First-principles data

hydrogen outdiffusion at the iridium (100) surface (initial state: most stable subsurface site down to 2.15 Å, final state: most stable surface site, 1.7 H atoms nm⁻²) was studied in r²SCAN+rVV10 on rescaled rev-vdW-DF2 geometries (remark: the real surface reconstructs, unlike this one), where its overall barrier (without zero-point energy) equals 0.25 eV.
Within DFT (LDA), perovskite SrTiO3 with 1 In for Ti and 1 Nb for Ti in 4 formula units (lowest arrangement found, stress-free, space group P1, pseudocubic axes a ≤ b ≤ c) (remark: not checked against measurements; functionals disagree on how polar it is; omits the quantum motion that keeps real SrTiO3 non-polar; includes local shifts around the defects) is found to have a mean polar displacement of Ti along a of 0.051 Å, a mean polar displacement of Ti along b of 0.043 Å and a mean polar displacement of Ti along c of 0.010 Å.
polar orthorhombic (Pca21) ZrO2 with Ca on 3.12% of the cation sites and compensating vacancies on 1.56% of the O sites (epitaxially strained to the (001) plane of the polar phase at -1% biaxial strain, in its own lowest-energy orientation, single Zr31CaO63 SQS) was studied in HSE06 on r²SCAN+rVV10 geometries (remark: not checked against measurements), where its highest filled level relative to the polar Pca21 film's (aligned at the anions) equals 0.00 eV and its lowest empty level relative to the polar Pca21 film's (aligned at the anions) equals 0.00 eV.
Within rev-vdW-DF2, free-standing monolayer WSe2 (2H) under 2% biaxial compression is found to have a calculated band gap of 1.55 eV.
Within scalar-relativistic LDA, an isolated pair of neutral Na and Hg atoms (lowest electronic state found, relative to the separate atoms) (remark: not checked against measurements) is found to have an interaction energy (0.6 Å apart) of 739.3 eV, an interaction energy (0.7 Å apart) of 436.1 eV, an interaction energy (0.8 Å apart) of 269.7 eV, an interaction energy (0.9 Å apart) of 172.3 eV, an interaction energy (1 Å apart) of 112.3 eV and an interaction energy (1.1 Å apart) of 73.63 eV.
Within PBEsol ΔSCF on r²SCAN+rVV10 geometries, an N atom (bonded to H, C and N; donating an H bond to O) of intact adsorbed 1,2,4-triazole on hydroxylated (-111) face of monoclinic-phase HfO2 bearing 2.3 terminal and 2.3 bridging OH groups per square nanometer (adsorption density 0.76 nm⁻²) (remark: not checked against measurements) is found to have a core-level N 1s binding-energy shift (relative to N bonded to H, C and N in gaseous triazole) of -1.18 eV.
Within LAK on r²SCAN geometries, a Ga atom (neighbours O at 1.83, 1.84 and 1.91 Å; H at 1.73 Å; nearest metal Zn at 2.76 Å; 1.73 Å from the defect) at an O vacancy holding one H (charge 0; as H on metal; the missing O was bonded to 2 Ga and 1 Zn; nearest metals Ga at 1.8 Å, Ga at 2.0 Å, Zn at 2.4 Å, Ga at 3.6 Å and Ga at 3.7 Å) in amorphous Ga-Zn-O with Ga:Zn = 1:1 (remark: not checked against measurements; a learned potential made the glass; the isotropic part lacks core polarization; this form is never the stable one in HSE06) is found to have an isotropic ⁶⁹Ga hyperfine coupling of 69.0 MHz, a principal ⁶⁹Ga hyperfine value (smallest in size) of 44.0 MHz, a principal ⁶⁹Ga hyperfine value (middle in size) of 46.0 MHz and a principal ⁶⁹Ga hyperfine value (largest in size) of 117 MHz.
Within B2GP-PLYP-D3(BJ)//ωB97X-D3(BJ), the gas-phase ion-pair formation e⁻ + GeF4(NMe3) → GeF4⁻ + NMe3⁺ + e⁻ (remark: not checked against measurements) is found to have a thermochemical threshold energy at 0 K of 7.34 eV.
Within ωB97M-V//ωB97X-D3(BJ), the reactant complex of the gas-phase reaction Al(CH3CH(CH3)O)(CH3)2 + SiH3OSiOSiH3 → Al(Si(CH3)(OSiH3)2)(CH3CH(CH3)O)(CH3) (singlet; second reactant: a molecular model of a twofold Si, which is a silylene; surface modeled: silica) (remark: not checked against measurements) is found to have an enthalpy at 298 K relative to the separated reactants of -88.5 kJ/mol.
The F(O)-P(Si) complex in α-quartz silica (No. 154) (charge +1, spin 1/2, about C1 symmetry, nucleus: F with 1 Si at 1.59 Å, part of the defect, 2.87 Å from the atom with the most spin) was studied in hybrid DFT (HSE06) (remark: this charge is never the stable one; in a test radical the isotropic part was over 25% off the all-electron value), where its isotropic ¹⁹F hyperfine coupling a equals 14.1 MHz and its axial ¹⁹F hyperfine coupling b (A∥ = a + 2b) equals 2.43 MHz.
Within one-shot HSE06 on r²SCAN+rVV10 orbitals and geometries, an unsupported 8-cation-layer Hf0.5Zr0.5O2 (110) slab cleaved from the monoclinic P21/c phase (alternating Hf/Zr layers, coverage of 3 H2O per 38 Å² surface cell on each side) (remark: the same calculation in r2SCAN+rVV10 missed its lab check) is found to have a surface energy (mean of both faces, relative to the crystal and free H2O at 0 K) of -0.21 J/m2 and an energy change from the bare film (per H2O taken up, negative if favorable) of -1.313 eV.
Within hybrid DFT (HSE06), Ga on Si's site next to interstitial Co in diamond cubic Si (Fd-3m) (in its lowest form at each charge) is found to have a relaxation volume (charge 0) of 6.8 Å³, a slope of the formation energy with tensile biaxial strain in the (001) plane (charge 0) of -53 meV/%, a slope of the formation energy with tensile strain under uniaxial stress along [110] (charge 0, minimum over orientations) of -29 meV/% and a slope of the formation energy with tensile strain under uniaxial stress along [110] (charge 0, maximum over orientations) of -20 meV/%.
the reaction CH2C(O)CHCHCHCHCH* → CH2C(O)CHCHCH* + C2H2* on Mo(110) was studied in harmonic transition-state theory on RPBE//rev-vdW-DF2, where its log10 of the forward rate constant in s⁻¹ (200 °C) equals 4.3, its log10 of the forward rate constant in s⁻¹ (300 °C) equals 5.8, its log10 of the forward rate constant in s⁻¹ (400 °C) equals 6.9 and its log10 of the backward rate constant in s⁻¹ (300 °C, per site at unit coverages) equals -3.0.
HfO2 in the tetragonal P42/nmc structure with Ca replacing 9.38% of the cations, charge-balanced by vacancies on 4.69% of the O sites (unstressed, disorder represented by a single Hf29Ca3O61 quasirandom cell) was studied in DFT (LDA) (remark: not checked against measurements; the tetragonal cell is distorted, and is tetragonal only on average; the cell is held, and may deform if free; nearer to cubic than to tetragonal), where its mean optical permittivity equals 4.99.
Within HSE06 on r²SCAN geometries, a Ga atom (bonded to 4 O; 3.81 Å from the defect) at an O vacancy holding one H (charge +1; as H on metal; the missing O was bonded to 3 Ga; nearest metals Ga at 1.7 Å, Ga at 1.8 Å, Ga at 2.4 Å, Ga at 3.0 Å and Ga at 3.1 Å) in Ga2O3 in the amorphous phase (remark: such values missed their lab check; a learned potential made the glass; includes a lasting rearrangement of the glass) is found to have a quadrupole coupling C_Q of ⁷¹Ga of -12.4 MHz.
Within ωB97M-V/SMD//B3LYP-D4, the reaction in which aqueous acid, as H3O⁺, hydrolyzes the Zr–N bond of a Zr(OH)3-NH2 cluster mimicking an oxidized zirconium nitride surface (with 3 extra water molecules treated explicitly, 1 mol L⁻¹ etchant, via hydrolysis) (remark: this method missed its lab check; the metal has fewer neighbors than in many solids, so may react far more easily than its film; the metal may hold too few waters; ωB97M-V's barriers on metals are below measured ones) is found to have a gas-phase electronic part of the Gibbs energy barrier at 25 °C of 92.0 kJ/mol, a continuum solvation part of the Gibbs energy barrier at 25 °C of -37.7 kJ/mol, a zero-point part of the Gibbs energy barrier at 25 °C of -1.6 kJ/mol, a thermal enthalpy part of the Gibbs energy barrier at 25 °C of -1.7 kJ/mol and an entropic (-TΔS) part of the Gibbs energy barrier at 25 °C of 3.3 kJ/mol.
The reaction [C4H10O3P]* + Mo(PhEt)2 → [C4H10O3P]Mo(PhEt)* + PhEt (Mo(PhEt)2 = bis(ethylbenzene)molybdenum) at a full inhibitor layer of butylphosphonic acid (bound by BuPO3H2 → PC4H10O3* + ½ H2; 5.6 per nm²) on bare TiN(100) (1.78 nm² cell, gas at 10 Pa) was studied in transition-state theory on optB88-vdW//r²SCAN+rVV10 (remark: not checked against measurements; from a constrained structure, not a true saddle; the final products' energy is unknown; with estimated vibrations), where its log10 of the net rate per site in s⁻¹, ignoring competing reactions (150 °C) equals -96.7, its log10 of the net rate per site in s⁻¹, ignoring competing reactions (250 °C) equals -78.6 and its log10 of the net rate per site in s⁻¹, ignoring competing reactions (350 °C) equals -66.3.
the encounter complex in the gas-phase protolytic reaction of Ga(CH3)3 with HCOOH yielding Ga(HCOO)(CH3)2 and CH4 (total electron spin 0) was studied in r²SCAN-D4//ωB97X-D3(BJ) (remark: not checked against measurements), where its enthalpy at 298 K relative to the separated reactants equals -55.0 kJ/mol.
Within DFT-PBEsol, polar orthorhombic (Pca21) ZrO2 with Ti on 25% of the cation sites (stress-free, one quasi-random Zr24Ti8O64 cell) is found to have a mean static permittivity (at fixed strain) of 37.2, a static permittivity along the long axis a (at fixed strain) of 28.3, a static permittivity along b (at fixed strain) of 43.6 and a static permittivity along the polar axis c (at fixed strain) of 39.6.
a shorted capacitor of tetragonal (P4mm) BaTiO3 (001) between RuO2-ended SrRuO3(001) electrodes (17 cation planes thick, ending in BaO, cubic perovskite SrRuO3 strained to fit the film, abrupt single-domain model, with La in place of all the outermost cations at its top interface, polarized away from the top interface, planes counted from the interface that the polarization points away from) was studied in r²SCAN+rVV10 (remark: not checked against measurements), where its density of states at the Fermi level in cation plane 7 equals 2.7e-06 per eV per cation, its density of states at the Fermi level in cation plane 8 equals 8.1e-06 per eV per cation, its density of states at the Fermi level in cation plane 9 equals 2.2e-07 per eV per cation, its density of states at the Fermi level in cation plane 10 equals 1.8e-05 per eV per cation, its density of states at the Fermi level in cation plane 11 equals 1.5e-06 per eV per cation and its density of states at the Fermi level in cation plane 12 equals 0.00029 per eV per cation.
the CClI⁺ + H dissociation pathway of isolated CHClI⁺ was studied in ωB97M-V//ωB97X-D3(BJ) (remark: not checked against measurements), where its dissociation energy at 0 K equals 4.39 eV.
gaseous IrHCl3⁻ (singlet, anion of: trichlorohydridoiridium) was studied in PBE0-D3(BJ)//ωB97X-D3(BJ), where its electronic energy of the triplet relative to the singlet equals 0.17 eV.
Within PBEsol at r²SCAN's lattice, the C(Al)-F(O) complex in corundum (alumina) (charge 0, C1 symmetry, local vibrational mode: the 2nd highest of 2) (remark: its lab check passed, but had no case like this; may lie within the host's longitudinal optical band) is found to have a harmonic wavenumber of 882 cm-1.
Within RPBE//r²SCAN+rVV10, the reaction NH3(g) → N(surface) + 3/2 H2(g) on initially clean Al(110) after adsorption of 2.2 N atoms per nm² (A = 0.90 nm² per surface cell) (remark: r2SCAN+rVV10 missed its lab check; a rebuilt layer, which a real surface needn't reach) is found to have a mean reaction energy (from zero up to this coverage) of -0.02 eV.